First-principles data

r2SCAN + defect scattering theory predicts that Pd<sub>2</sub>Si (space group P-62m, no. 189) (remark: not checked against measurements; the crystal distorts easily, so it may depend on the cell; a host atom left its site as it relaxed; may depend on the cell's size; may not be converged with the cell's size) has a specific residual resistivity of excess Si present as Si_i, per at.% at low concentration of 56.7 uOhm cm. PBEsol + defect scattering theory gives ZrSi (space group Cmcm, no. 63) (remark: not checked against measurements; this defect holds the excess only below a site fraction of about 3e-15 at 400 °C) a residual resistivity per at.% excess Si in the dilute limit, with Zr vacancies as the compensating defect of 105 uOhm cm. RPBE + defect scattering theory gives PdSi (space group Pnma) (remark: not checked against measurements; this defect holds the excess only below a site fraction of about 5e-03 at 400 °C) a residual resistivity per at.% excess Si in the dilute limit, with Pd vacancies as the compensating defect of 35.6 uOhm cm. RPBE + defect scattering theory gives YSi (space group Cmcm, no. 63) (remark: not checked against measurements; this defect holds the excess only below a site fraction of about 3e-10 at 400 °C) a residual resistivity per at.% excess Si in the dilute limit, with Y vacancies as the compensating defect of 109 uOhm cm. PBEsol + defect scattering theory predicts that HfSi<sub>2</sub> (space group Cmcm, no. 63) (remark: not checked against measurements) has a residual resistivity per at.% excess Si in the dilute limit, with Hf vacancies as the compensating defect of 56.4 uOhm cm. r2SCAN + defect scattering theory gives WSi<sub>2</sub> (space group I4/mmm, no. 139) (remark: not checked against measurements; only the initial slope, as a whole at.% may add far less) a residual resistivity per at.% excess Si in the dilute limit, with W vacancies as the compensating defect of 103 uOhm cm. RPBE + defect scattering theory predicts that Rh<sub>2</sub>Si (space group Pnma, no. 62) (remark: not checked against measurements; this defect holds the excess only above a site fraction of about 3e-06 at 400 °C) has a residual resistivity per at.% excess Si in the dilute limit, with Si_Rh antisites at the 4c Rh site having Si as nearest neighbor at 2.39 Å of 62.1 uOhm cm. PBEsol + defect scattering theory predicts that NbSi<sub>2</sub> (space group P6<sub>2</sub>22, no. 180) (remark: not checked against measurements; this defect holds the excess only below a site fraction of about 4e-08 at 400 °C) has a residual resistivity per at.% excess Si in the dilute limit, with Nb vacancies as the compensating defect of 111 uOhm cm.